According to ωB97M-V//PBE0-D3(BJ), the gas-phase reaction TiCp2Me2 + HF → TiCp2MeF + CH4 (remark: not checked against measurements; the barrier from the reactants' complex may be much higher) has a single-step enthalpy of the transition state relative to separated reactants at 298 K of 32.7 kJ/mol, a single-step Gibbs energy of the transition state relative to separated reactants at 298 K and 1 bar of 76 kJ/mol, a single-step Gibbs energy of the transition state relative to separated reactants at 500 K and 1 bar of 106 kJ/mol and a single-step Gibbs energy of the transition state relative to separated reactants at 700 K and 1 bar of 137 kJ/mol. At the r²SCAN+rVV10 on rescaled rev-vdW-DF2 geometries level, H incorporated interstitially just under the mixed Al–Ir termination of IrAl(110) (H coverage 9.8 atoms/nm² (5 per cell), most weakly bound atom at its most stable site 2.15–4.3 Å below the surface, the rest staying adsorbed) (remark: the same calculation in rev-vdW-DF2 missed its lab check on pure metals) shows an energy relative to the H adatom of 1.93 eV. At the r²SCAN level, the tetragonal P42/nmc phase of HfO2 with Y (3.12% of cation sites) and Sc (3.12% of cation sites), charge-balanced by vacancies on 1.56% of the O sublattice (σ = 0, single SQS configuration, Hf30YScO63) (remark: not checked against measurements; the tetragonal cell is distorted, and is tetragonal only on average) shows a mean optical dielectric constant of 4.65. According to r²SCAN-D4//ωB97X-D3(BJ), the dissociation of SnCl2(NH3) into SnCl(NH3) and Cl in the gas phase (remark: not checked against measurements) has an energy required to break the bond at T = 0 K of 4.18 eV. According to ωB97M-V//ωB97X-D3(BJ), gaseous SiH2(NH2) (name: amidodihydridosilicon) (remark: not checked against measurements) has an IE_v of 7.49 eV, an adiabatic IE of 6.57 eV, a vertical electron affinity of 0.27 eV, an electron affinity (adiabatic) of 1.03 eV and a first VDE of the corresponding monoanion of 1.75 eV. According to ωB97M-V/SMD//B3LYP-D4, the aqueous cleavage of the Ge-O bond of GeCl(OH)2-OGeH3 (a cluster model of GeO2) by HF with H3O⁺ (3 further explicit waters, etchant at 1 mol/L, its parts already together, associative path) (remark: this method missed its lab check) has a gas-phase electronic contribution to the activation free energy at 25 °C of -37.7 kJ/mol, a continuum solvation contribution to the Gibbs energy of activation at 25 °C of 1.0 kJ/mol, a ΔZPE‡ at 25 °C of 15.0 kJ/mol, a thermal enthalpy contribution to ΔG‡ at 25 °C of -2.8 kJ/mol and a −TΔS contribution to ΔG‡ at 25 °C of 62.2 kJ/mol. According to HISS, an interstitial Rh atom in corundum (Al2O3) (spin magnetic moments of 0 and 1 μB in charge states +3 and +2, respectively, metastable in charge state +3) (remark: such barriers missed their lab check, and real ones can be far lower) has a Marcus barrier for electron capture in charge state +3 of 2.14 eV, a classical barrier to hole trapping by the defect in charge state +2, from configuration-coordinate curves of 0.74 eV and a nonradiative hole capture barrier in the Marcus approximation, charge state +2 before capture of 0.58 eV. At the r²SCAN+rVV10//rev-vdW-DF2 level, the reaction Ru(acac)2(CO)2* → Ru(CH3C(O)CHC(CH2)O)(acac)(CO)2* + H* on Ru(0001) precovered with 15.7 Si per nm² (1.59 nm² cell, acac: acetylacetonate) (remark: this method puts whole depositions too far uphill; an adsorbed state may be short-lived; the search may have missed a lower arrangement of the layer) shows a reaction energy relative to isolated adsorbed species, without coadsorbate interactions of -3.19 eV.